Simulation summary

Q: What does r²SCAN+rVV10 give for RuO4 adsorbed on a full inhibitor layer of 1-octanethiol (bound by OctSH → C8H17S* + ½ H2; 5.6 per nm²), less one molecule per cell, on bare TiN(100) (1.78 nm² cell) (remark: not checked against measurements; the reference layer relaxed to a lower form)?
A: The molecular ΔE_ads (negative for binding) is -5.81 eV.

Task: estimate the optB88-vdW//r²SCAN+rVV10 result for RuO4 adsorbed on (101)-oriented α-cristobalite SiO2 capped with 4.9 Cl atoms per nm² of surface (surface cell area 1.63 nm²) (remark: not checked against measurements).
Answer: molecular ΔE_ads (negative for binding) -0.43 eV